monoclinic TeSeI2 (space group Cm) was studied in r2SCAN+rVV10, where its electron effective mass along b equals 0.20 m0, its me* (14° from c*) equals 0.35 m0 and its effective mass of electrons at an angle of 14° to the crystallographic a axis equals 1.3 m0. monoclinic Y2CuS4 (space group P2_1/c) was studied in DFT (r2SCAN), where its electron effective mass along b equals 1.5 m0, its effective mass of electrons at an angle of 17° to the crystallographic a axis equals 1.6 m0 and its me* (17° from c*) equals 5.9 m0. Within DFT (r2SCAN), orthorhombic BaSrTa2O7 (space group Immm) is found to have an electron effective mass along b of 0.33 m0 and an electron effective mass along [100] of 0.34 m0. Within DFT (r2SCAN), rhombohedral K2Ba(CO3)2 (space group R-3m) is found to have an electron eff. mass (ab plane) of 0.64 m0 and an electron effective mass me* along the c direction of 1.1 m0.